Calculations on the (11-20) face of ZnInPS (space group R3m) (12.0 Å slab) with r²SCAN yield a VBM depth below vacuum of 5.71 eV.
Calculations on C substituting for O (next to 1 Sn) in Ruddlesden-Popper Ba2SnO4 (space group I4/mmm) (1 in 20) with r²SCAN+rVV10 yield a net μ_spin per cell of 2 Bohr magnetons and a largest local spin magnetic moment μ_spin of 1.208 Bohr magnetons.